{"formula": "CaPtPdIn", "sg": "F-43m, cubic", "xc": "r2SCAN+SOC", "electronic density of states near the Fermi level (within about 0.4 eV) [states/eV per atom]": 0.438}
{"formula": "SrNiGa3", "sg": "I4mm", "xc": "DFT-HSE06", "electronic density of states near the Fermi level (within about 0.4 eV) [states/eV per atom]": 0.397, "Voigt–Reuss–Hill shear modulus [GPa]": 35.80, "Young's modulus (Voigt–Reuss–Hill average) [GPa]": 91.41, "elastic stiffness constant C11 [GPa]": 121.7, "elastic stiffness constant C12 [GPa]": 19.38, "elastic stiffness constant C13 [GPa]": 56.80}
{"formula": "Mo5Ge3", "sg": "C2/c", "xc": "r2SCAN+SOC", "electronic density of states near the Fermi level (within about 0.4 eV) [states/eV per atom]": 0.648}
{"formula": "W2P3", "sg": "C2/m", "case": "S substituting for P (site 1 of 3), 1 in 18", "xc": "DFT-HSE06", "electronic density of states near the Fermi level (within about 0.4 eV) [states/eV per atom]": 0.248}
{"formula": "Sc4Ru2PdGa", "sg": "R-3m, rhombohedral", "case": "Ir-on-Ru substitution, substituted fraction x = 1/8", "xc": "BEEF-vdW", "electronic density of states near the Fermi level (within about 0.4 eV) [states/eV per atom]": 0.551}
{"formula": "L12 PdCu3", "sg": "Pm-3m", "case": "Zr substituting for Pd, 1 in 8", "xc": "DFT-r2SCAN", "electronic density of states near the Fermi level (within about 0.4 eV) [states/eV per atom]": 0.373}
{"formula": "CsCl-type RhIn", "sg": "Pm-3m", "xc": "HISS", "electronic density of states near the Fermi level (within about 0.4 eV) [states/eV per atom]": 0.376}
{"formula": "ZrFe4P2", "sg": "P42/mnm", "xc": "optB88-vdW", "electronic density of states near the Fermi level (within about 0.4 eV) [states/eV per atom]": 0.927, "near-EF spin polarization [%]": -7.72, "largest local spin magnetic moment μ_spin [Bohr magnetons]": 1.567}
{"formula": "YPdAuIn", "sg": "F-43m, cubic", "xc": "DFT-r2SCAN", "electronic density of states near the Fermi level (within about 0.4 eV) [states/eV per atom]": 0.467}
{"formula": "SrMg5Zn2", "sg": "Immm, orthorhombic", "xc": "DFT-HSE06", "electronic density of states near the Fermi level (within about 0.4 eV) [states/eV per atom]": 0.416}
{"formula": "Sr4Ag", "sg": "Pm-3m, cubic", "case": "neutral Ag vacancy defect, 35-atom supercell", "xc": "DFT-HSE06", "electronic density of states near the Fermi level (within about 0.4 eV) [states/eV per atom]": 0.894}
{"formula": "SrGa2Al6", "sg": "P4/mmm, tetragonal", "case": "neutral Ga vacancy defect, 36-atom supercell", "xc": "DFT (LDA)", "remark": "doubtful", "electronic density of states near the Fermi level (within about 0.4 eV) [states/eV per atom]": 0.406}
{"formula": "ordered Y3In0.75Al0.25", "sg": "P4/mmm, tetragonal", "case": "neutral Y vacancy defect (site 1 of 5), 32-atom supercell", "xc": "DFT-HSE06", "electronic density of states near the Fermi level (within about 0.4 eV) [states/eV per atom]": 1.027}
{"formula": "PtAuAl4", "sg": "P4/mmm, tetragonal", "case": "neutral Au vacancy defect, 24-atom supercell", "xc": "DFT-HSE06", "electronic density of states near the Fermi level (within about 0.4 eV) [states/eV per atom]": 0.325}
{"formula": "platinum ditelluride", "sg": "P-3m1, trigonal", "case": "Co-on-Pt substitution, substituted fraction x = 1/9", "xc": "DFT-PBEsol", "remark": "doubtful: it relaxed to a cell whose proportions differ from the given one's by over 8%", "electronic density of states near the Fermi level (within about 0.4 eV) [states/eV per atom]": 0.378}
{"formula": "MnCoAl12", "sg": "Amm2, orthorhombic", "case": "neutral Al vacancy defect (next to 9 Al and 2 Mn), 28-atom supercell", "xc": "DFT-PBEsol", "electronic density of states near the Fermi level (within about 0.4 eV) [states/eV per atom]": 0.375}
{"formula": "MgNiSi", "sg": "P4/nmm, tetragonal", "case": "neutral Ni-on-Mg antisite defect, 48-atom supercell", "xc": "HSE12s", "electronic density of states near the Fermi level (within about 0.4 eV) [states/eV per atom]": 0.385}
{"formula": "GaAl3N2As2", "sg": "P3m1, trigonal", "case": "Ge-on-As substitution (next to 4 Al), substituted fraction x = 1/8", "xc": "vdW-DF-cx", "electronic density of states near the Fermi level (within about 0.4 eV) [states/eV per atom]": 0.142}
{"formula": "LaGa3Al", "sg": "I4mm", "case": "neutral Al interstitial, 25-atom cell", "xc": "DFT-PBEsol", "electronic density of states near the Fermi level (within about 0.4 eV) [states/eV per atom]": 0.456}
{"formula": "iridium oxide", "sg": "Pa-3, cubic", "case": "Se-on-Ir substitution, 25% Se doping", "xc": "vdW-DF3-opt1", "electronic density of states near the Fermi level (within about 0.4 eV) [states/eV per atom]": 0.551}
{"formula": "SrRu2GeP", "sg": "I4mm, tetragonal", "case": "neutral O in an interstitial position, 25-atom supercell", "xc": "DFT (LDA)", "electronic density of states near the Fermi level (within about 0.4 eV) [states/eV per atom]": 0.375}
{"formula": "CaYAuAg", "sg": "F-43m", "case": "Cu substituting for Au, 1 in 8", "xc": "DFT-PBEsol", "electronic density of states near the Fermi level (within about 0.4 eV) [states/eV per atom]": 0.659}
{"formula": "Ca5Ag2Al", "sg": "Fmmm, orthorhombic", "case": "Sn-on-Al substitution, substituted fraction x = 1/4", "xc": "vdW-DF-cx", "electronic density of states near the Fermi level (within about 0.4 eV) [states/eV per atom]": 0.688}
{"formula": "Ni6In2BiSb", "sg": "P-6m2, hexagonal", "xc": "DFT (LDA)", "electronic density of states near the Fermi level (within about 0.4 eV) [states/eV per atom]": 0.615}